First-principles data

F6KReTl (#163) was studied in r2SCAN meta-GGA, where its formation energy equals -2.5 eV/atom.
Nb2PdS6 (#12) was studied in r2SCAN+rVV10, where its reflectance (450 nm) equals 35 %, its reflectance (550 nm) equals 36 %, its reflectance (633 nm) equals 35 % and its reflectance (650 nm) equals 34 %.
Within r2SCAN meta-GGA, Ni5Zr (#191) is found to have a magnetisation of 0.24 T and a spin polarisation at Fermi level of -49 %.
B4Ca2NiRh4 (#69) was studied in r2SCAN meta-GGA, where its nearest neighbours (Ni–B) equals 2.05 Å, its nearest neighbours (Rh–B) equals 2.12 Å and its nearest neighbours (Ca–B) equals 2.96 Å.
Within r2SCAN+U, Fe2MgO9P2 (#62) is found to have an electron density of states mass of 6.4 m_e, an effective density of conduction states at 300 K of 4.1e+20 per cm³, a distance to the next conduction band of its spin of 0.00 eV, a distance to the conduction bottom of the other spin of 0.60 eV, a hole mass of 5.2 m_e and a hole density of states mass of 12 m_e.
Cs2Ca2P6O18·2H2O (#14) was studied in r2SCAN meta-GGA, where its distance to the next valence band equals 0.00 eV.
Within r2SCAN meta-GGA, Ga2InPd9 (#123) is found to have a quadrupole coupling size (Ga) of 1.03 MHz and a highest NQR line (Ga) of 0.513 MHz.
Y3Pt2Sn3 (Cmcm) was studied in r2SCAN meta-GGA, where its formation energy equals -1.1 eV/atom.
Within r2SCAN meta-GGA, AgAsCa2O6 (#36) is found to have a bulk modulus of 52 GPa.
Within r2SCAN meta-GGA, Se2SnSr (#166) is found to have a r2SCAN gap without the coupling of 1.36 eV.
Ge2La3Zn4 (#12) was studied in r2SCAN meta-GGA, where its interband ε2 (3 eV) equals 12 and its interband ε2 (5 eV) equals 8.7.
Within r2SCAN meta-GGA, Ag3Mn3S8V (#166) is found to have an electrons per atom (filled shells, Ag 4d) of 9.8, a band centre from the Fermi level (filled shells, Ag 4d) of -3.81 eV, an electrons per atom (filled shells, Mn 3d) of 5.2, a band centre from the Fermi level (filled shells, Mn 3d) of -3.54 eV, an electrons per atom (filled shells, V 3d) of 3.6 and a band centre from the Fermi level (filled shells, V 3d) of -2.12 eV.
Rh5SiTi2 (#55) was studied in r2SCAN meta-GGA, where its nearest neighbours (Rh–Si) equals 2.45 Å and its nearest neighbours (Ti–Rh) equals 2.58 Å.
Al2Ga3Zr (#65) was studied in r2SCAN meta-GGA, where its field gradient Vzz (Zr) equals 1.89 ×10²¹ V/m², its field gradient's asymmetry (Zr) equals 0.13, its quadrupole coupling size (Zr) equals 8.04 MHz, its highest NQR line (Zr) equals 2.40 MHz, its field gradient Vzz (Al) equals 0.99 ×10²¹ V/m² and its field gradient's asymmetry (Al) equals 0.51.
Within r2SCAN meta-GGA, Ge3Pd9Sr (#12) is found to have a plasma frequency of 3.43 eV, a rms Fermi velocity of 4.01 ×10⁵ m/s, a resistivity times mean free path of 18.5 ×10⁻¹⁶ Ω m², a lowest plasma frequency of 2.92 eV, a highest plasma frequency of 3.79 eV and a resistivity times mean free path along best axis of 16.6 ×10⁻¹⁶ Ω m².
Within r2SCAN meta-GGA, CaPt4Zn4 (P42/nmc) is found to have a mean Bader basin volume (Ca) of 14.2 Å³, a mean Bader basin volume (Pt) of 21.8 Å³ and a mean Bader basin volume (Zn) of 13.1 Å³.